Simulation summary

rev-vdW-DF2 predicts that the reaction Ir(MeCp)(chd)* → Ir(cyclo[C(CH2)CHCHCHCH])(chd)* + H* on Ir(111) precovered with 7.4 O per nm² (1.61 nm² cell, chd: 1,3-cyclohexadiene) (remark: this method missed its lab check on clean surfaces' barriers; an adsorbed state may be short-lived; the barrier may be too high, as the path starts above the reactants' lowest state) has a barrier height from the adsorbed reactant to the transition state of 1.14 eV.

r2SCAN+rVV10 gives the band of the antisymmetric N-C stretch of CH3 bonded to N (mixed with the skeletal bend at Si bonded to C, two N and O; the higher in wavenumber of 2 such; one mode per cell) at the reacting site after the step O-H* + SiMe2(NMe2)2 → O-SiMe(NMe2)2* + CH4 on OH-terminated α-cristobalite SiO<sub>2</sub>(101) with 4.9 single Si-OH groups per nm² (cell area 1.6 nm²) (remark: the product may have lower forms) an avg. bond length (stretching bonds) of 1.449 Å, a bond-parallel Cartesian force constant k<sub>∥</sub> between the two bonded atoms of 21.5 eV/Å² and a weight of the assigned motion in the band of 63 %.

a collision-limit estimate on PBE0-D3(BJ) predicts that the gas-phase reaction [V(OH)4]2 → 2 V(OH)4 (remark: not checked against measurements; a ground state's spin is unsure; at the collision or kT/h limit) has a log10 of an upper bound on the high-pressure rate constant in s⁻¹ at 400 °C of 13.1.

PBEsol predicts that Ta_Ru at the prismatic ⟨a⟩ edge dislocation in Ru (P6<sub>3</sub>/mmc) (1/3⟨11-20⟩(1-100) slip system, line direction ξ = [0001], 1 defect per 8.5 Å of line length) (remark: the same calculation in r2SCAN missed its lab check in other metals) has a defect–dislocation binding energy, positive for attraction of 1.17 eV.